CAM-B3LYP predicts that AlGaNP in Pmn2_1 has a strong-absorption edge at α = 10 × 10⁴ cm⁻¹ of 5.470 eV, a reflectivity R(λ = 589 nm) of 16.64 %, an optical constant n at 589 nm of 2.378, an imaginary refractive index (589 nm) of 0.000, an optical constant n at 193 nm of 3.056 and an imaginary refractive index (193 nm) of 0.401. PBE0 gives YAlO2S in P4mm (-3.6% biaxial strain in the (001) plane, other dimensions held) a strong-absorption edge at α = 10 × 10⁴ cm⁻¹ of 6.274 eV, a reflectivity R(λ = 589 nm) of 11.70 %, an optical constant n at 589 nm of 2.040, an imaginary refractive index (589 nm) of 0.000, an optical constant n at 193 nm of 2.822 and an imaginary refractive index (193 nm) of 0.311. GGA-PBEsol predicts that Al4SrBaSe4Te4 in C222 has a strong-absorption edge at α = 10 × 10⁴ cm⁻¹ of 2.870 eV, a reflectivity R(λ = 589 nm) of 25.31 %, an optical constant n at 589 nm of 3.025, an imaginary refractive index (589 nm) of 0.000, an optical constant n at 193 nm of 1.503 and an imaginary refractive index (193 nm) of 2.263. HSE gives high-pressure clinoenstatite (magnesium metasilicate) in C2/c a strong-absorption edge at α = 10 × 10⁴ cm⁻¹ of 8.096 eV, a reflectivity R(λ = 589 nm) of 5.578 %, an optical constant n at 589 nm of 1.618, an imaginary refractive index (589 nm) of 0.000, an optical constant n at 193 nm of 1.765 and an imaginary refractive index (193 nm) of 0.000. When MgSiO3 (clinoenstatite) is measured, the refractive index is 1.66 (at 589 nm, single value).